When SnSi3 (R-3m) (+3% biaxial strain in the (0001) plane) is calculated with DFT-PBEsol, the lowest zone-center optical phonon frequency (negative if imaginary) is 48.36 cm-1.

When WCoIrRh (I-4m2) is calculated with DFT-PBEsol, the lowest zone-center optical phonon frequency (negative if imaginary) is 142.3 cm-1.

When In4S2Te3Se (P1) is calculated with DFT-r2SCAN, the lowest zone-center optical phonon frequency (negative if imaginary) is 34.10 cm-1.

We ran DFT-PBEsol on BaSiTeO6 (P-6c2) and found that its lowest zone-center optical phonon frequency (negative if imaginary) is 59.69 cm-1, its average ε∞ is 3.479, its long-wavelength refractive index n∞ averaged over polarisation directions is 1.865 and its signed birefringence (nε − nω) is -0.120.

When BaRh2Sn (R-3m) (+0.75% uniaxial strain along [0001]) is calculated with PET-OMAD-S (machine-learned potential), the lowest zone-center optical phonon frequency (negative if imaginary) is 63.08 cm-1.

When MgTi2Au3 (P4/mmm) is calculated with DFT-PBEsol, the lowest zone-center optical phonon frequency (negative if imaginary) is 58.11 cm-1.

When Zn2HfO4 (C2/m) is calculated with r2SCAN+D3(BJ)-ATM, the lowest zone-center optical phonon frequency (negative if imaginary) is 87.75 cm-1, the average ε∞ is 3.924 and the long-wavelength refractive index n∞ averaged over polarisation directions is 1.981.

We ran rVV10 on ZrHf2SSe5 (P3m1) (-1.5% uniaxial strain along [11-20]) and found that its lowest zone-center optical phonon frequency (negative if imaginary) is 18.11 cm-1.

When K2NbRuO6 (P4/mmm) is calculated with DFT-PBEsol (remark: doubtful), the lowest zone-center optical phonon frequency (negative if imaginary) is 147.0 cm-1.

We ran r2SCAN+D3(BJ) on Cs5H4F (R-3m) and found that its lowest zone-center optical phonon frequency (negative if imaginary) is 26.18 cm-1, its average ε∞ is 2.781, its long-wavelength refractive index n∞ averaged over polarisation directions is 1.668 and its signed birefringence (nε − nω) is -0.001.

We ran DFT-HSE06 on NaLiCdO2 (C2/m) (+2.25% biaxial strain in the (001) plane, other dimensions held) and found that its lowest zone-center optical phonon frequency (negative if imaginary) is 54.05 cm-1.

We ran DFT-PBEsol on ordered In0.8Ga0.2As (Imm2) (-1% uniaxial strain along [100]) and found that its lowest zone-center optical phonon frequency (negative if imaginary) is 43.92 cm-1.

When C40 VSi2 (P6222) (+2% biaxial strain in the (11-20) plane) is calculated with HISS, the lowest zone-center optical phonon frequency (negative if imaginary) is 171.0 cm-1.

We ran PET-OMAD-S (machine-learned potential) on MoN (P6_3/mmc) (-2.4% biaxial strain in the (10-10) plane) and found that its lowest zone-center optical phonon frequency (negative if imaginary) is 125.0 cm-1.

We ran r2SCAN+D3(BJ) on ZnSb2Se (R3m) (on the lattice of ZnSb2Te) and found that its lowest zone-center optical phonon frequency (negative if imaginary) is 35.72 cm-1.

When SnTi2Se6 (R-3) is calculated with r2SCAN+D3(BJ), the lowest zone-center optical phonon frequency (negative if imaginary) is 48.51 cm-1.

When L12 Mn3Ge (Pm-3m) (+1% biaxial strain in the (001) plane) is calculated with DFT-PBEsol, the lowest zone-center optical phonon frequency (negative if imaginary) is 185.2 cm-1.

When ZnSc2GeN4 (I-4) (on the lattice of ZnSc2SnN4) is calculated with DFT-PBEsol, the lowest zone-center optical phonon frequency (negative if imaginary) is 158.0 cm-1.

We ran DFT-r2SCAN on Rb2NaNbSe4 (I-42m) and found that its lowest zone-center optical phonon frequency (negative if imaginary) is 43.34 cm-1.

We ran PET-OMAD-S (machine-learned potential) on In3Ga2B2Bi7 (R3m) and found that its lowest zone-center optical phonon frequency (negative if imaginary) is 16.08 cm-1.

When GaIn3Sb3As (Pmm2) is calculated with DFT (LDA), the lowest zone-center optical phonon frequency (negative if imaginary) is 34.02 cm-1.

When Na3WO3F3 (R3) is calculated with PET-MAD-S 1.6 (machine-learned potential), the lowest zone-center optical phonon frequency (negative if imaginary) is 131.4 cm-1.

We ran MEAM (force field) on D022 VPd3 (I4/mmm) and found that its lowest zone-center optical phonon frequency (negative if imaginary) is 161.2 cm-1.

We ran vdW-DF3-opt2 on SrV2O6 (C2/m) (remark: doubtful: it relaxed to a cell whose proportions differ from the given one's by over 8%) and found that its lowest zone-center optical phonon frequency (negative if imaginary) is 82.41 cm-1.

We ran r2SCAN+D3(BJ) on α-V2O5 and found that its lowest zone-center optical phonon frequency (negative if imaginary) is 64.74 cm-1.

We ran DFT-r2SCAN on Cu2ZnSnS4 (I-42m) (+1.5% uniaxial strain along [100]) and found that its lowest zone-center optical phonon frequency (negative if imaginary) is 74.21 cm-1.

When CrAg8 (I4/mmm) is calculated with SevenNet-l3i5 (machine-learned potential), the lowest zone-center optical phonon frequency (negative if imaginary) is 84.09 cm-1.

When davemaoite (CaSiO3) (Pm-3m) is calculated with CHGNet 0.3.0+D3(BJ) (machine-learned potential), the lowest zone-center optical phonon frequency (negative if imaginary) is 211.3 cm-1.

When BaNi2Si (Pmmn) is calculated with DFT-PBEsol, the lowest zone-center optical phonon frequency (negative if imaginary) is 52.43 cm-1.

When kesterite Ag2ZnGeS4 (I-4) is calculated with DFT-PBEsol, the lowest zone-center optical phonon frequency (negative if imaginary) is 31.67 cm-1.

We ran DFT-HSE06 on PdAl2 (Fm-3m) and found that its lowest zone-center optical phonon frequency (negative if imaginary) is 237.0 cm-1.

We ran DFT-HSE06 on PbZn3S2Se2 (Pm) (on the lattice of HgZn3S2Se2) and found that its lowest zone-center optical phonon frequency (negative if imaginary) is 25.66 cm-1.